Crystal & Space group & Functional & Remark & Result \\
\hline
HgAsP & No. 156 & PBEsol & without LO-TO splitting & top optical phonon 416 cm-1 \\
ordered Cd$_{0.75}$Zn$_{0.25}$S$_{0.75}$Te$_{0.25}$ & No. 156 & Stillinger-Weber (force field) & - & lowest optical phonon at the zone centre (negative if imaginary) 47.67 cm⁻¹ \\
TeOBr2I2 & C2/m & rVV10 & - & bulk modulus 25 GPa \\
PtPd$_2$ & No. 63 & PBEsol & - & density of states within about 0.2 eV of the Fermi level 1.909 states/eV per atom \\